Calculated properties

With LAK on r2SCAN geometries, we obtain for an O atom (bonded to 3 In; 3.56 Å from the defect) at an O vacancy (charge +2; the missing O was bonded to 1 In and 3 Zn; nearest metals Zn at 1.8 Å, Zn at 2.0 Å, In at 2.7 Å, Zn at 2.7 Å and In at 3.3 Å) in amorphous In-Zn oxide (In:Zn = 2:1) (remark: such values missed their lab check; a learned potential made the glass) a quadrupole coupling C_Q of ¹⁷O of 4.01 MHz.

Calculations on N on Si's site near the interface of pseudomorphic Si0.75Ge0.25 on Si(001) (Δz = 0.3 Å into Si from interface 1, site with coordination 4 (all Si)) with HSE06 (remark: one site in one model; shallow levels aren't counted) yield a stable charge with the Fermi level at the VBM of Si0.75Ge0.25 of 1 e and a stable charge with the Fermi level at the CBM of Si0.75Ge0.25 of -1 e.

With RPBE on rescaled rev-vdW-DF2 geometries, we obtain for outward diffusion of O at the Sc-terminated ScSi(010) surface (axes c < a < b, the most weakly bound atom of an adsorbed layer of 5.2 O atoms/nm² (3 per cell), with the others left on the surface, from its most stable site 2.15 to 4.3 Å deep to that up to 2.15 Å deep) (remark: not checked against measurements; metastable, as a structure with a displaced host atom lies lower; the saddle leads to a state with a displaced host atom) an overall barrier (without zero-point energy) of 0.63 eV.

With CCSD(T)//ωB97X-D3(BJ), we obtain for the bimolecular gas-phase abstraction step SiCl₃ + HfI₄ → SiCl₃I + HfI₃ (remark: the same calculation in ωB97M-V missed its lab check on transition metals' reaction enthalpies; strong spin-orbit coupling is left out) a reaction enthalpy at 298 K of 52.0 kJ/mol.

Calculations on an O atom (bonded to 3 Ga; to 4 Ga without the defect; 1.68 Å from the defect) at an O vacancy (charge +2; the missing O was bonded to 3 Ga; nearest metals Ga at 1.9 Å, Ga at 2.2 Å, Ga at 2.6 Å, In at 2.8 Å and Ga at 3.1 Å) in non-crystalline In-Ga oxide of metal composition In:Ga = 1:2 with LAK on r2SCAN geometries (remark: such values missed their lab check; a learned potential made the glass; includes a lasting rearrangement of the glass) yield a quadrupole coupling C_Q of ¹⁷O of 5.61 MHz.

With r2SCAN on HSE06 geometries, we obtain for Ge on Zr's site next to Sr on Zr's site in monoclinic ZrO2 (P21/c) (charge -1, spin 1/2, about C1 symmetry, nucleus: O with 1 O at 2.12 Å and 3 Zr at 2.13 to 2.16 Å, with the most spin) (remark: this charge is never the stable one; in a test radical the isotropic part was over 25% off the all-electron value) an isotropic ¹⁷O hyperfine coupling a of -94.8 MHz and an axial ¹⁷O hyperfine coupling b (A∥ = a + 2b) of -79.7 MHz.

Calculations on Zn on Al's site next to Zn on Al's site in alpha-Al2O3 (R-3c) (charge 0, spin 1, about Ci symmetry, nucleus: O with 4 Al at 1.87 to 2.01 Å, 2.59 Å from the atom with the most spin, mean of 2 alike) with PBEsol on HSE06 geometries (remark: HSE06, which gave the structure, may spread the hole too far) yield an isotropic ¹⁷O hyperfine coupling a of -2.68 MHz, an axial ¹⁷O hyperfine coupling b (A∥ = a + 2b) of -5.21 MHz, a quadrupole coupling eQVzz/h of ¹⁷O of 1.43 MHz and a net spin on the atom (in its Voronoi cell) of 0.064 electrons.

Calculations on the band of the C-O stretch of O bonded to C and Ir (mixed with the antisymmetric deformation of CH3 bonded to C; C-C stretch of CH bonded to two C; the lower in wavenumber of 2 such; one mode per cell) at the reacting site after the step Si-H* + Ir(acac)3 → Si-Ir(acac)2* + Hacac on H–Si(100)(2×1) with one Si–H bond per dimer atom (computational cell 1.2 nm² in area) with rev-vdW-DF2 (remark: the product may have lower forms) yield a harmonic wavenumber of 1374 cm-1.

With HSE06, we obtain for Zn substituting for Hf near the a-HfO₂/a-In₃GaZn₂O₈ interface (z = 1.7 Å into a-HfO₂ (z = 0 at interface 2), bonding neighbors: 6 O) (remark: one site in one model; shallow levels aren't counted) a stable charge with the Fermi level at the VBM of amorphous In3GaZn2O8 of 2 e and a stable charge with the Fermi level at the CBM of amorphous In3GaZn2O8 of -2 e.

Calculations on the reaction Al(C2H5)(dmap)* → Al(C2H5)* + dmap* on Al/Cu-terminated θ-CuAl2(101) (dmap: 1-dimethylamino-2-propoxide) with rev-vdW-DF2 yield a Al-N distance in the transition state (breaking bond) of 3.27 Å, a magnitude of the transition state's imaginary frequency (rigid slab) of 95 cm-1, a net Bader charge on the adsorbate in the transition state of -0.22 e and a zero-point correction to the forward barrier of -0.07 eV.

Calculations on the reaction Si-C + HCl → Si-Cl + H-C of one molecule with one Si-C bond in Si₄₀O₄₀N₁₈C₁₀H₁₄ model of amorphous SiOCN with 11 at.% hydrogen (mean of representative bonds, n = 3) with PBE0-D3(BJ) on r2SCAN+rVV10 geometries (remark: the same calculation in r2SCAN+rVV10 missed its lab check on reaction energies; the glass is a bond-switching model; many such bonds gave no path) yield a reaction energy (from the free gas and the empty glass, negative if favourable) of -0.27 eV.

Calculations on the reaction SnH3* + H* → SnH2* + H2(g) (elimination from an adsorbed fragment; the group's H leaves with the other site's H) at two bonded surface atoms (Ge-SnH3 and Ge-H) on Ge(110) with H termination away from the reaction site (slab model with a 1.36 nm² lateral cell) with transition-state theory on HSE06-D3(BJ)//r2SCAN+rVV10 with a ωB97M-V cluster correction (remark: not checked against measurements) yield a log10 of the rate constant of crossing the barrier in s⁻¹ (300 °C) of -3.0, a log10 of the rate constant of crossing the barrier in s⁻¹ (400 °C) of -0.6 and a log10 of the rate constant of crossing the barrier in s⁻¹ (500 °C) of 1.1.

Calculations on the metal atom (of those within 4 Å) whose 1s level changes most at interstitial H (charge +1) in a-In–Ga–Zn–O with cation ratio In:Ga:Zn = 3:1:2 with LAK on r2SCAN geometries (remark: such values missed their lab check; a learned potential made the glass; some sites aren't minima in HSE06; some sites include a lasting rearrangement of the glass) yield a size of the quadrupole coupling C_Q of ⁷¹Ga (mean over 7 sites where that is Ga) of 17.0 MHz, a size of the quadrupole coupling C_Q of ⁷¹Ga (lowest of 7 sites where that is Ga) of 8.3 MHz, a size of the quadrupole coupling C_Q of ⁷¹Ga (highest of 7 sites where that is Ga) of 26.9 MHz, a scatter (1σ) of the size of the quadrupole coupling C_Q of ⁷¹Ga (over 7 sites where that is Ga) of 6.8 MHz, a size of the quadrupole coupling C_Q of ⁷¹Ga (mean over the 4 sites where it's bonded to 4 O) of 16.2 MHz and a size of the quadrupole coupling C_Q of ⁷¹Ga (mean over the 3 sites where it's bonded to 5 O) of 18.0 MHz.

With BEEF-vdW on rev-vdW-DF2 geometries, we obtain for an ordered monolayer of the thiol C6HF5S (R-SH → RS* + H*, R = pentafluorophenyl, H* on a surface anion) on clean wurtzite ZnO(10-10) (Γ = 2.98 molecules nm⁻², 1/cell) (remark: not checked against measurements) a reaction energy per molecule (from the uncoated surface and the gas, negative if favourable) of -2.09 eV.

With r2SCAN-D4/SMD//B3LYP-D4, we obtain for the aqueous cleavage of the Si-C bond of Si(OH)3-C6H5 (a cluster model of a low-k film, as made or after a plasma) by HF2⁻ (3 further explicit waters, etchant at 1 mol/L, associative path) (remark: this method missed its lab check) a Gibbs energy barrier at 25 °C (largest rise from the reactants or any minimum reached first) of 102.8 kJ/mol and a log10 of the Eyring rate per bond in s⁻¹ (25 °C, 1 mol/L of etchant) of -5.2.

Calculations on gaseous CHI2 (name: diiodomethyl radical) with binary-encounter-Bethe (BEB) theory on G0W0 levels//ωB97X-D3(BJ) (remark: not checked against measurements) yield an electron energy at the peak of the ionization cross section of 56 eV.

Calculations on gaseous WF2(NH2) (name: amidodifluorotungsten) with G0W0@ωB97X-D3(BJ)//ωB97X-D3(BJ) (remark: not checked against measurements; a ground state's spin is unsure) yield a binding energy of occupied level 13 (counted from the highest, with levels of like energy grouped) of 36.0 eV and a binding energy of occupied level 14 (counted from the highest, with levels of like energy grouped) of 36.7 eV.

With RPBE on r2SCAN geometries, we obtain for vacancy-assisted yttrium migration in OsAl (Pm-3m, no. 221) (Os-site substitutional–vacancy pair, vacancy also on the Os site) (remark: the same calculation in r2SCAN missed its lab check; an upper bound) an activation energy of diffusion at a fixed vacancy concentration of 2.44 eV.

With r2SCAN+rVV10, we obtain for the reaction In-O + H2S → In-SH + H-O of one molecule with one In-O bond in glassy InGaZnO₄ (at one 2.09 Å bond picked for a low transition state, with the attacked In bonded to 5 O, and the leaving O to 1 Zn and 2 In at angles of 93° and 132° to the bond, with the molecule beside it, before it reacts) (remark: a learned potential made the glass; other bonds change too) a Bader charge of the attacked In of 1.88 e, a Bader charge of the leaving O of -1.24 e, a Bader charge of the molecule's S of 0.05 e and a Bader charge of the transferred H of -0.02 e.

Calculations on wurtzite GaN with Cr on 8.33% of the cation sites (stress-free, one quasi-random Ga44Cr4N48 cell, lowest unconstrained path found for polarization reversal in 48 formula units) with LDA (remark: not checked against measurements) yield a switching barrier of 113.0 meV per formula unit.

With HSE06, we obtain for a nickel dopant on an yttrium site in cubic Y₂O₃ (Ia-3, no. 206) (charge -2, spin 1/2, on the Y site with 6 O at a mean 2.28 Å, about C1 symmetry, nucleus: O with 1 Ni at 2.01 Å and 3 Y at 2.21 to 2.31 Å, 2.01 Å from the atom with the most spin) an isotropic ¹⁷O hyperfine coupling a of -0.37 MHz, an axial ¹⁷O hyperfine coupling b (A∥ = a + 2b) of -3.15 MHz, a quadrupole coupling eQVzz/h of ¹⁷O of -2.83 MHz, a field-gradient asymmetry η of 0.43, a net spin on the atom (in its Voronoi cell) of 0.009 electrons and a net p spin on the atom (in its PAW sphere) of 0.006 electrons.

Calculations on the gas-phase formation of TaBrF₄ and BBr₂F from TaF₅ and BBr₃ via ligand exchange with ωB97X-D3(BJ) yield a Ta-F distance (reacting bond in the first reactant) of 1.85 Å, a Ta-F Mayer bond order (reacting bond in the first reactant) of 1.07, a Hirshfeld charge on the Ta in the first reactant of 1.04 e, a B-Br distance (reacting bond in the second reactant) of 1.89 Å, a B-Br Mayer bond order (reacting bond in the second reactant) of 1.38 and a Hirshfeld charge on the B in the second reactant of 0.09 e.

With r2SCAN on HSE06 geometries, we obtain for a complex of a gallium dopant on a hafnium site and a tungsten dopant on a hafnium site in ordered Hf₀.₅Zr₀.₅O₂ (Pc, no. 7) (polar orthorhombic phase, Hf and Zr in alternate (001) planes, charge -2, spin 3/2, about C1 symmetry, nucleus: O with 1 Hf at 2.03 Å and 2 Zr at 2.03 to 2.15 Å, 2.86 Å from the atom with the most spin) a quadrupole coupling eQVzz/h of ¹⁷O of 0.87 MHz and a net spin on the atom (in its Voronoi cell) of 0.034 electrons.

Calculations on P on S's site in Ge4SeS3 (P-1) (an ordered alloy, on the 2i site with 3 Ge neighbours at a mean 2.44 Å) with r2SCAN+rVV10 with HSE06 band edges (remark: may be too deep; only probably shallow; this method missed its lab check) yield a transition level above valence band (0/-1) of 0.07 eV and a transition level below conduction band (0/-1) of 1.55 eV.

With r²SCAN, we obtain for an yttrium dopant on an aluminum site in NbAl₃ (I4/mmm, no. 139) (most stable of the symmetry-inequivalent sites) a Bader charge of Y of 1.17 e, a magnetic moment of Y of 0 μB, a relaxation volume of 15.1 Å³, a shortest Y-Nb distance of 2.86 Å and a shortest Y-Al distance of 2.94 Å.

With r2SCAN+rVV10, we obtain for the antipolar o-phase (Pbca) of ZrO₂ in which N replaces 3.12% of the host anions and charge-balancing vacancies take up 1.56% of the O sublattice (in-plane lattice fixed to that of the (111)-oriented polar phase under -2% biaxial strain, own lowest-energy orientation, Zr₃₂O₆₁N₂ supercell) (remark: not checked against measurements) a shortest edge of the pseudocubic cell of 5.016 Å, a middle edge of the pseudocubic cell of 5.065 Å and a longest edge of the pseudocubic cell of 5.220 Å.

Calculations on an O vacancy with added N near the interface of monoclinic HfO2(001) on amorphous SiO2 (5.9 Å into the monoclinic HfO2 from interface 1) with HSE06 (remark: one site in one model) yield a net spin moment (charge state +3) of 2 μB, a length of the N atom's shortest bond, to O (charge state +3) of 1.245 Å, an intrinsic atomic orbital (IAO) charge of the N atom (charge state +3) of -0.10 e and a largest Hirshfeld spin of one atom, on N (charge state +3) of 1.06 μB.

Calculations on Be on Ga's site next to Sn on Ga's site in beta-Ga2O3 (C2/m) (charge +1, spin 1/2, on the Ga site with 4 O at a mean 1.84 Å and the Ga site with 6 O at a mean 2.00 Å, about Cs symmetry) with r2SCAN on HSE06 geometries yield a net spin on all the Be atoms of -0.01 electrons, a net spin on all the Ga atoms of -0.02 electrons, a net spin on all the O atoms of 1.03 electrons and a net spin on all the Sn atoms of 0.00 electrons.

With LAK with a full core hole on r2SCAN geometries, we obtain for an O atom (of a hydroxyl; neighbours In at 2.19 Å (which has 6 O), In at 2.34 Å (6 O), In at 2.49 Å (6 O); H at 0.979 Å; 0.98 Å from the defect) at interstitial H (charge +1; as a hydroxyl; nearest metals In at 2.5 Å, In at 2.7 Å, In at 2.7 Å, In at 2.8 Å and In at 2.9 Å) in amorphous In-Ga oxide (In:Ga = 2:1) (1 eV broadening, energy scale calibrated to ZnO's measured peak) (remark: such values missed their lab check; a learned potential made the glass) an onset of the O K-edge absorption (where the cross-section reaches 0.25 Mb) of 532.87 eV, a centroid of the O K-edge absorption (over 528 to 548 eV) of 539.17 eV, a peak energy of the O K-edge absorption (1st of 3 peaks) of 534.5 eV, a peak energy of the O K-edge absorption (2nd of 3 peaks) of 536.2 eV and a peak energy of the O K-edge absorption (3rd of 3 peaks) of 538.6 eV.

With ωB97M-V/SMD//B3LYP-D4 with no outer waters, we obtain for the aqueous conversion of [Sc(C2HO4)(H2O)5]²⁺ (distorted pentagonal bipyramidal, singlet, ligand bound by 2 carboxyl O, protonated at carboxyl O) to [Sc(C2HO4)(H2O)6]²⁺ (square antiprismatic, singlet, ligand bound by 2 carboxyl O, protonated at carboxyl O) (balanced by liquid water; ligand, in any protonation state: oxalate) (remark: not checked against measurements) a standard Gibbs energy change at 25 °C of 9.2 kJ/mol.

With TASK on r2SCAN geometries, we obtain for SiC (polytype 3C, space group F-43m, dopant O, Si-site dopant occupancy 6.25%, concentration 3.0×10²¹ cm⁻³) (periodic doping, neutral dopants in a C_2v configuration, cell held at the pristine r2SCAN size and shape, no spin-orbit interaction) (remark: not checked against measurements) a share of the conduction band edge on O of 2.4 % and a spin splitting of the conduction band edge (minority minus majority) of -0.053 eV.

With ωB97M-V//ωB97X-D3(BJ), we obtain for the gas-phase dissociative ionization e⁻ + Sn(NMe2) → Sn + NMe2⁺ (rearranged) + 2 e⁻ (remark: not checked against measurements; an atom's spin-orbit lowering may be too small) a thermochemical threshold energy at 0 K of 8.23 eV.